r2SCAN ΔSCF on r2SCAN+rVV10 geometries gives an N atom (in C5H8N2; bonded to 3 C; one of 2 alike) of reacted 1,3-dimethylimidazol-2-ylidene (turned into C5H8N2O (with O from the slab, with no bond to the surface)) on bare (111) face of Cu$_2$O (coverage 0.81 per nm²) (remark: its lab check passed, but had no case like this; another termination may be more stable; the surface is metastable, as it has a lower form; includes a rearrangement of the slab; other products may be lower; less sure, as electrons probably drifted into a level that the hole pulls down) a core-level N 1s binding energy (from the vacuum level of the adsorbate-free surface, calibrated to one measured line) of 406.31 eV.

r2SCAN ΔSCF on r2SCAN+rVV10 geometries gives an N atom (in a molecule with no bond to the surface; bonded to 2 C and Si; accepting an H bond from O; one of 2 alike) of intact adsorbed SiMe2(NMe2)2 on hydroxyl-covered (0001) face of alpha-Al$_2$O$_3$ bearing 15.3 bridged OH groups per square nanometre (coverage 0.73 per nm²) (remark: its lab check passed, but had no case like this) a core-level N 1s binding energy (from the vacuum level of the adsorbate-free surface, calibrated to one measured line) of 403.21 eV.

r2SCAN ΔSCF on r2SCAN+rVV10 geometries predicts that an N atom (bonded to 3 Si, and to Zr of the surface) of intact adsorbed trisilylamine on OH-terminated m-ZrO$_2$(-111) (4.5 bridging OH nm⁻²) (coverage 0.75 per nm²) (remark: its lab check passed, but had no case like this) has a core-level N 1s binding energy (from the vacuum level of the adsorbate-free surface, calibrated to one measured line) of 402.05 eV.

r2SCAN ΔSCF on r2SCAN+rVV10 geometries predicts that a surface N atom (bonded to 2 H and Hf, and to N of the adsorbate; 1.1 Å above the adsorbate-free surface's top heavy atom) beside reacted NF3 (split into F2N (on N) and F (on Hf)) on amino-functionalized (001) facet of monoclinic-phase HfO$_2$, carrying 3.8 NH$_2$ bridges and 3.8 OH bridges per nm² (coverage 0.95 per nm²) (remark: its lab check passed, but had no case like this; the surface is metastable, as it has a lower form; other products may be lower) has a core-level N 1s binding energy (from the vacuum level of the adsorbate-free surface, calibrated to one measured line) of 406.17 eV.

r2SCAN ΔSCF on r2SCAN+rVV10 geometries gives a surface N atom (bonded to 3 H and Ga; donating an H bond to Br, donating an H bond to N; 0.1 Å above the adsorbate-free surface's top heavy atom) beside reacted HBr (split into Br (with no bond to the surface) and H (on N)) on GaN(10-10) with 1 ML of NH$_2$ on Ga and 1 ML of H on N (1 ML = one per top-layer atom of that element) (coverage 1.01 per nm²) (remark: its lab check passed, but had no case like this; other products may be lower) a core-level N 1s binding energy (from the vacuum level of the adsorbate-free surface, calibrated to one measured line) of 404.12 eV, a core-level N 1s binding-energy shift (relative to the substrate's own line) of 3.04 eV, an initial-state part of the N 1s shift (relative to the substrate's own line) of 1.40 eV and a final-state (screening) part of the N 1s shift (relative to the substrate's own line) of 1.64 eV.

PBEsol ΔSCF on r2SCAN+rVV10 geometries predicts that a surface N atom (bonded to H and Si, and to V of the adsorbate; donating an H bond to N; level with the adsorbate-free surface's top heavy atom) beside the adsorbed product of the step N-H* + VO(OiPr)3 → N-VO(OiPr)2* + iPrOH on Si$_3$N$_4$(0001) (β phase, NH$_2$: 6.0 nm⁻², NH: 6.0 nm⁻²) (coverage 0.67 per nm²) (remark: its lab check passed, but had no case like this; the product may have lower forms) has a core-level N 1s binding energy (from the vacuum level of the adsorbate-free surface, calibrated to one measured line) of 401.09 eV and a core-level N 1s binding-energy shift (relative to the substrate's own line) of 0.54 eV.

PBEsol ΔSCF on r2SCAN+rVV10 geometries predicts that an N atom (bonded to 2 C and Hf; one of 2 alike) of intact adsorbed HfCp(NMe2)3 on pristine aluminum (111) substrate (coverage 0.91 per nm²) (remark: its lab check passed, but had no case like this; the hole is probably overscreened in this small cell; a charge-transfer final state, so the main line may lie higher) has a core-level N 1s binding energy (from the Fermi level, calibrated to one measured line) of 399.44 eV.

RPBE ΔSCF on r2SCAN+rVV10 geometries predicts that an N atom (in C9H24N3Zr; bonded to 2 C and Zr) of the adsorbed product of the step Zr(NEtMe)4 → Zr(NEtMe)3* + NEtMe* on bare (100) face of TiN (coverage 0.86 per nm²) (remark: its lab check passed, but had no case like this; the product may have lower forms; the hole is probably overscreened in this small cell) has a core-level N 1s binding energy (from the Fermi level, calibrated to one measured line) of 398.78 eV and a core-level N 1s binding-energy shift (relative to the substrate's own line) of 1.56 eV.

PBEsol ΔSCF on r2SCAN+rVV10 geometries predicts that an N atom (in C9H24HfN3; bonded to 2 C and Hf, and to Al of the surface; one of 2 alike) of reacted Hf(NEtMe)4 (split into C9H24HfN3 (on Al and N) and C3H8N (on Al)) on bare AlN(10-10) (coverage 0.59 per nm²) (remark: its lab check passed, but had no case like this; other products may be lower) has a core-level N 1s binding energy (from the vacuum level of the adsorbate-free surface, calibrated to one measured line) of 403.70 eV and a core-level N 1s binding-energy shift (relative to the substrate's own line) of 2.35 eV.

HSE06 ΔSCF on r2SCAN+rVV10 geometries gives an N atom (bonded to 2 H and C, and to Ga of the surface) of intact adsorbed aniline on bare In0.5Ga0.5As(110) (coverage 0.69 per nm²) (remark: its lab check passed, but had no case like this; the alloy is an ordered stand-in) a core-level N 1s binding energy (from the vacuum level of the adsorbate-free surface, calibrated to one measured line) of 405.32 eV.

r2SCAN ΔSCF on r2SCAN+rVV10 geometries predicts that an N atom (in C4H11NSi; bonded to 2 C and Si, and to Ru of the surface) of reacted SiH3(NEt2) (split into C4H11NSi (on O and Ru) and 2 × H (on Ru)) on Ru(0001) slab with an ordered (2×2) overlayer of O adatoms in threefold hcp positions (¼ monolayer) (coverage 0.99 per nm²) (remark: its lab check passed, but had no case like this; other products may be lower) has a core-level N 1s binding energy (from the Fermi level, calibrated to one measured line) of 398.53 eV.

r2SCAN ΔSCF on r2SCAN+rVV10 geometries gives an N atom (bonded to 2 C and Zr) of intact adsorbed Zr(NMe2)4 on bare, unpassivated (001) surface of the C54 polymorph of TiSi$_2$ (coverage 0.64 per nm²) (remark: its lab check passed, but had no case like this; the thin slab distorts; the surface is metastable, as it has a lower form; a bond of the surface opens; the hole is probably overscreened in this small cell; a charge-transfer final state, so the main line may lie higher) a core-level N 1s binding energy (from the Fermi level, calibrated to one measured line) of 398.24 eV.

PBEsol ΔSCF on r2SCAN+rVV10 geometries gives an N atom (in C2H6N; bonded to 2 C, and to 2 Ta of the surface) of the adsorbed product of the step Hf(NMe2)4 → Hf(NMe2)3* + NMe2* on pristine tantalum (110) substrate (coverage 0.81 per nm²) (remark: its lab check passed, but had no case like this; the product may have lower forms) a core-level N 1s binding energy (from the Fermi level, calibrated to one measured line) of 398.74 eV.

HSE06 ΔSCF on r2SCAN+rVV10 geometries predicts that an N atom (in C4H12GaN2; bonded to 2 C and Ga, and to Zn of the surface) of the adsorbed product of the step O-H* + Ga(NMe2)3 → O-Ga(NMe2)2* + HNMe2 on hydroxylated wurtzite ZnO(0001), with 5.6 bridging OH per nm² (coverage 0.92 per nm²) (remark: its lab check passed, but had no case like this; the slab has an unscreened polarization field; the slab's own field lowers the top's lines by roughly 0.2 eV against the substrate's; the product may have lower forms) has a core-level N 1s binding energy (from the vacuum level of the adsorbate-free surface, calibrated to one measured line) of 401.68 eV.

HSE06 ΔSCF on r2SCAN+rVV10 geometries predicts that an N atom (bonded to 2 H and N) of intact adsorbed N2H4 on bare (110) face of GaAs (coverage 0.74 per nm²) (remark: its lab check passed, but had no case like this) has a core-level N 1s binding energy (from the vacuum level of the adsorbate-free surface, calibrated to one measured line) of 405.48 eV.